First-principles data

Calculations on SnGeTe2 in C2 with DFT (PBEsol) yield a ΔE_f of -0.18 eV atom⁻¹.

With DFT (PBEsol), we obtain for cubic PbRuO3 in Pm-3m (remark: doubtful) a ΔE_f of -0.97 eV atom⁻¹.

With PET-MAD-S 1.6 (machine-learned potential), we obtain for orthorhombic ZrIrSi2 in Pmn21 a ΔE_f of -0.78 eV atom⁻¹.

With PBE+U, we obtain for hexagonal Gd2IrGe3 in P63/mmc a ΔE_f of -0.76 eV atom⁻¹.

Calculations on hexagonal NbSeTe in P63mc with PET-OMAD-S (machine-learned potential) (remark: doubtful: it includes the strain energy of another functional's geometry) yield a ΔE_f of -0.66 eV atom⁻¹.

With SevenNet-0 (machine-learned potential), we obtain for trigonal K2As2SnS6 in P-3 (remark: doubtful) a ΔE_f of -0.61 eV atom⁻¹.

Calculations on orthorhombic Be3CdO4 in Amm2 with r2SCAN+rVV10 (remark: doubtful: it includes the strain energy of another functional's geometry) yield a ΔE_f of -2.30 eV atom⁻¹.

With MACE-MPA-0 (machine-learned potential), we obtain for orthorhombic MgZn3O4 in Amm2 a ΔE_f of -1.87 eV atom⁻¹.

Calculations on monoclinic PtMoSe2Te2 in Pm with vdW-DF-cx yield a ΔE_f of -0.14 eV atom⁻¹.

Calculations on ScInAl2O6 in R3 with SevenNet-l3i5+D3(BJ) (machine-learned potential) yield a ΔE_f of -2.82 eV atom⁻¹.

With DFT-LDA, we obtain for hexagonal ZnGeN2 in P-6m2 a ΔE_f of 0.41 eV atom⁻¹.

Calculations on tetragonal CdHgSe2 in P-4m2 with MACE-MPA-0 (machine-learned potential) yield a ΔE_f of -0.42 eV atom⁻¹.

Experimentally, BaCO3 (witherite, Pnma) has a formation enthalpy of -1213 kJ/mol. With DFT-LDA, we obtain for monoclinic BaCO3 in C2/m a ΔE_f of -2.52 eV atom⁻¹.

Calculations on cubic BaSrYTaO6 in F-43m with SevenNet-l3i5 (machine-learned potential) yield a ΔE_f of -3.13 eV atom⁻¹.

In experiments on Ge3N4 (phase not stated), the formation enthalpy is -15.1 kcal/mol (298 K). With r2SCAN+D3(BJ)-ATM, we obtain for cubic Ge3N4 in I-43d a ΔE_f of -0.15 eV atom⁻¹.

Calculations on triclinic PbV2P4O14 in P-1 with PBE+U yield a ΔE_f of -2.65 eV atom⁻¹.